DFT results

formula & system & method & remark & result \\
\hline
glassy TiO$_{2}$ & one triplet O2 molecule, most favorable site in one cell, center to nearest glass atom 1.99 Å before insertion, shortest contact after insertion 2.39 Å for O–O & r2SCAN on r2SCAN+rVV10 geometries & not checked against measurements; a learned potential made the glass; the search can miss sites where the gas takes an electron or reacts & solution energy E$_{sol}$ (gas-phase reference, negative = bound) 1.17 eV \\
amorphous ternary oxide containing indium and gallium in a mole ratio of 1 to 2 & Ga atom (bonded to 5 O; 3.44 Å from the defect) at interstitial H (charge -1; as H on metal; nearest metals Ga at 1.7 Å, Ga at 1.9 Å, In at 3.3 Å, Ga at 3.4 Å and Ga at 3.4 Å) & LAK on r2SCAN geometries & such values missed their lab check; a learned potential made the glass; usually not the lowest form at this charge & ⁷¹Ga quadrupolar coupling constant C_Q -15.7 MHz \\